DFT results

Q: What does r2SCAN+rVV10//rev-vdW-DF2 give for the reaction H2* → 2 H* on Si-terminated CoSi2(111) precovered with 2.0 Co(Cp) per nm² (periodic surface cell of 1.49 square nanometres) (remark: the same calculation in rev-vdW-DF2 missed its lab check on clean surfaces' barriers)?
A: The activation energy from the adsorbed reactant is 0.93 eV, the reverse barrier referenced to the products adsorbed separately is 1.67 eV and the transition-state energy relative to the gas-phase reactant is 0.85 eV.

Task: estimate the transition-state theory on ωB97M-V//r2SCAN+rVV10 result for the reaction O-[C3H9Si]* + MoO2Cl2 → O-MoOCl2(O[C3H9Si])* at a full inhibitor layer of (diethylamino)trimethylsilane (bound by SiMe3(NEt2) + H* → SiC3H9* + C4H11N; 2.8 per nm²) on a-SiO2 with an OH site density of 4.1 sites/nm² (surface cell area 1.45 nm², p = 10 Pa) (remark: not checked against measurements; one patch of a glass that a learned potential made; the product can fall back, so it assumes a further step that takes 1 s; the slab has a lower form; with estimated vibrations).
Answer: log10 of the net turnover frequency in s⁻¹ at 250 °C, neglecting competing reactions -12.9, log10 of the net turnover frequency in s⁻¹ at 400 °C, neglecting competing reactions -13.3 and log10 of the net turnover frequency in s⁻¹ at 550 °C, neglecting competing reactions -13.5

Q: What does CCSD(T)//PBE0-D3(BJ) give for the gas-phase reaction MgCp(NEt2) → MgCp + NEt2 (remark: not checked against measurements)?
A: The DH_298 (bond dissociation enthalpy) is 300.5 kJ/mol.

Q: What does r2SCAN+rVV10 give for the reaction Si-H* + AlMe2(OiPr) → Si-AlMe(OiPr)* + CH4 (ligand exchange on a hydrogen-ended surface) on Si(100)-(2×1), with one H on each dimer atom (1.18 nm² cell)?
A: The d(H–C) at the TS (bond formed) is 1.53 angstrom, the d(Al–Si) at the TS (bond formed) is 2.67 angstrom, the d(Si–H) at the TS (bond cleaved) is 1.86 angstrom, the d(Al–C) at the TS (bond cleaved) is 2.09 angstrom and the minimum possible magnitude of the imaginary frequency at the saddle point is 1151 1/cm.

Task: estimate the harmonic transition-state theory on r2SCAN+rVV10//rev-vdW-DF2 result for the reaction Mo(NH)Cl2* → MoCl2* + NH* on Mo/N-terminated β-Mo2N(001) (remark: the same calculation in rev-vdW-DF2 missed its lab check on barriers).
Answer: log10(k_1/s⁻¹), forward step, T = 200 °C 1.3, log10(k_1/s⁻¹), forward step, T = 300 °C 3.2, log10(k_1/s⁻¹), forward step, T = 400 °C 4.6 and log10 of the reverse rate constant in s⁻¹ at 300 °C, per site at unit coverages 3.5

Task: estimate the LAK on r2SCAN geometries result for a Ga atom (bonded to 4 O; 2.85 Å from the defect) at an O vacancy holding one H (charge +1; as H on metal; the missing O was bonded to 2 In and 1 Zn; nearest metals In at 2.1 Å, In at 2.1 Å, Zn at 2.3 Å, Ga at 2.9 Å and Zn at 3.1 Å) in InGaZnO4 (amorphous) (remark: such values missed their lab check; a learned potential made the glass; the structure isn't a minimum in HSE06).
Answer: ⁷¹Ga quadrupolar coupling constant C_Q -12.9 MHz

Q: What does B2GP-PLYP-D3(BJ)//ωB97X-D3(BJ) give for the gas-phase ion-pair formation e⁻ + AsCl2(NEtMe) → AsCl(NEtMe)⁺ + Cl⁻ + e⁻ (remark: not checked against measurements)?
A: The thermodynamic threshold (T = 0 K) is 6.41 eV.

Task: estimate the PBEsol + Landauer transport result for the Σ11 (332)[1-10] symmetric tilt grain boundary in fcc Al (remark: the same calculation in r2SCAN missed its lab check).
Answer: RA product 0.310 fΩ m², average probability of electron reflection 31.2 % and Landauer G/A 1.007 ×10¹⁵ S/m²

Q: What does r2SCAN-D4//PBE0-D3(BJ) give for the gas-phase reaction PH2(hmds) → PH + SiMe3(NHSiMe3) (hmds: bis(trimethylsilyl)amido) (remark: not checked against measurements; the products need a change of spin)?
A: The enthalpy of activation at 298 K (one step) is 212.8 kJ/mol.

Q: What does HSE06 ΔSCF on r2SCAN geometries give for a hydroxyl's O at interstitial H (charge -1; with two electrons trapped on metals) in a-InZnO (In:Zn = 1:1) (remark: a learned potential made the glass; most sites may ionize in a larger cell; some sites aren't minima in HSE06; most sites include a lasting rearrangement of the glass; most sites are probably less stable than at charge +1)?
A: The O 1s binding energy shift scatter (1σ, 16 sites) is 0.51 eV.

Task: estimate the PBEsol ΔSCF on r2SCAN+rVV10 geometries result for a Sn atom (bonded to 4 N, and to O of the surface) of intact adsorbed Sn(NMe2)4 on HfO2 (amorphous, 6.7 surface OH per nm²) (surface coverage 0.84 nm⁻²) (remark: not checked against measurements; one small patch, and a learned potential made the glass; at best metastable, as a reacted form is lower; a bond of the surface opens).
Answer: core-level Sn 3d5/2 binding-energy shift (relative to Sn bonded to 4 N in gaseous Sn(NMe2)4) -0.49 eV

Task: estimate the transition-state theory on rev-vdW-DF2//r2SCAN+rVV10 result for the reaction [C4H9S]* + Ru(tmm)(CO)3 → [C4H9S]Ru(tmm)(CO)2* + CO (Ru(tmm)(CO)3 = tricarbonyl(trimethylenemethane)ruthenium) at a full inhibitor layer of butanethiol (bound by BuSH → C4H9S* + ½ H2; 5.6 per nm²) on bare TiN(100) (1.78 nm² cell, gas at 10 Pa) (remark: not checked against measurements; from a constrained structure, not a true saddle; its electronic state is in doubt; the reference layer relaxed to a lower form; with estimated vibrations).
Answer: Arrhenius E_a of the reaction from the adsorbed state at 250 °C 5.25 eV and log10(k/s⁻¹) from the adsorbed state at 250 °C -39.3

Q: What does DFT-PBEsol give for aluminum atoms randomly occupying zirconium lattice sites in ZrAl3 (I4/mmm) (D023 phase, concentration of 23% on the Zr sublattice, or 5.8 per 100 total lattice sites)?
A: The smallest nearest-neighbour separation between zirconium atoms is 3.89 angstrom, the minimum Zr–Al nearest-neighbor distance is 2.78 angstrom and the smallest nearest-neighbour separation between aluminum atoms is 2.72 angstrom.

Q: What does ωB97M-V/SMD//B3LYP-D4 with 12 explicit outer waters give for the aqueous-phase deprotonation reaction C2H9N2⁺ → C2H8N2 + H⁺ (ligand, in any protonation state: ethylenediamine) (remark: the method's mean absolute error on like measurements is 1.1 log units; a structure keeps a stray imaginary mode)?
A: The pK_a at 25 °C is 10.3 and the standard reaction free energy ΔG° at 25 °C is 58.6 kJ/mol.

Q: What does B3LYP-D4/C-PCM with no outer waters give for [CuBr(H2O)4]⁺ dissolved in water (square pyramidal, doublet)?
A: The Cu–Br bond length is 2.416 angstrom, the length of the shortest Cu–OH₂ bond is 2.015 angstrom and the max. copper–water bond length r(Cu–O_w) is 2.258 angstrom.

Task: estimate the HSE06 on r2SCAN geometries result for a PKA on the As sublattice of GaAs (F-43m) (E_PKA = 15.7 eV, one run, T = 0 K, 144 atoms, CN = 4 (Ga), initial velocity along [0.17 -1 0.01], 48° off the PKA→bonded neighbor vector, impact parameter b = 1.6 Å to Ga 4.4 Å ahead) (remark: not checked against measurements).
Answer: excess energy of the relaxed damaged cell over the undamaged cell 7.39 eV

Task: estimate the DFT (r2SCAN) result for an O atom (bonded to 4 In; 3.25 Å from the defect) at an O vacancy (charge 0; the missing O was bonded to 3 In; nearest metals In at 1.9 Å, In at 2.4 Å, In at 3.1 Å, In at 3.7 Å and In at 3.8 Å) in amorphous In2O3 (remark: not checked against measurements; a learned potential made the glass; the structure isn't a minimum in HSE06; it may ionize in a larger cell; includes a lasting rearrangement of the glass; with the core hole its sign may differ).
Answer: initial-state contribution to the O 1s binding energy shift from the average over O atoms in the defect-free film 0.36 eV and initial-state O 1s core-level binding energy shift relative to the same atom in the defect-free structure -0.21 eV

Q: What does CCSD(T)//ωB97X-D3(BJ) give for the gas-phase ion-pair formation e⁻ + PH2(NHMe) → PH(NHMe)⁺ + H⁻ + e⁻ (remark: not checked against measurements)?
A: The thermodynamic threshold (T = 0 K) is 9.39 eV.

Task: estimate the r2SCAN+rVV10 on rev-vdW-DF2 geometries result for an ordered monolayer of the thiol C18H38S (R-SH → RS* + ½ H2, R = octadecyl) on pristine (111) facet of Ag (remark: not checked against measurements; without the metal adatoms that real thiolates bind; a small difference, which magnifies errors).
Answer: energy change per molecule added on taking the packing density from 3.97 to 4.63 per nm² (negative if energy is released) -2.2 eV and energy change per molecule added on taking the packing density from 4.63 to 5.56 per nm² (negative if energy is released) -2.2 eV

Q: What does DFT (r2SCAN) give for hafnium substituting for silicon complexed with carbon substituting for silicon (Hf_Si–C_Si) in beta-Si3N4 (charge 0, C1 but nearly Cs symmetry, local vibrational mode: the highest of 2, mainly a stretch of N-C)?
A: The fraction of the mode's kinetic energy localized on the defect's C atom is 0.59, the fraction of the mode's kinetic energy on one N atom 1.35 Å from the defect C atom is 0.32 and the vibration angle of the defect's C atom with respect to the c-axis is 90 °.

Task: estimate the r2SCAN+rVV10 result for (La,Ga):ZrO2, tetragonal P42/nmc, 3.12% La plus 3.12% Ga cation-site substitution with compensating vacancies on 1.56% of O sites (zero stress, one Zr30LaGaO63 special quasirandom structure (SQS)) (remark: this method missed its lab check).
Answer: energy relative to the polar orthorhombic Pca2_1 phase -10.9 meV per formula unit

Q: What does hybrid DFT (HSE06) give for fluorine in an interstitial position (F_i) in ordered InAs0.25P0.75 (P-43m) (alloy with an ordered atomic arrangement)?
A: The F–P nearest-neighbour bond length for charge +1 is 1.70 angstrom and the F–In nearest-neighbour bond length for charge -1 is 2.38 angstrom.

Task: estimate the DFT (r2SCAN) result for (111) cleavage of CdTe (F-43m) (cleaved between atomic layers 2.84 Å apart, one surface Cd-terminated and the other Te-terminated) (remark: may depend on the slab's thickness).
Answer: largest magnetic moment on any atom after complete rigid separation 0.08 Bohr magnetons

Task: estimate the HSE06 on r2SCAN geometries result for an O atom (bonded to 1 In and 3 Zn; 3.25 Å from the defect) at an O vacancy (charge +2; the missing O was bonded to 3 In and 2 Zn; nearest metals In at 2.5 Å, In at 2.5 Å, Zn at 2.5 Å, In at 2.6 Å and Zn at 2.7 Å) in a-InZnO (In:Zn = 1:5) (remark: such values missed their lab check; a learned potential made the glass; the sign means little, as η is near 1).
Answer: C_Q (e²qQ/h) of ¹⁷O 2.49 MHz